First-principles data

* Sb2SiV4 (I4/mcm): r2SCAN meta-GGA K0 89 GPa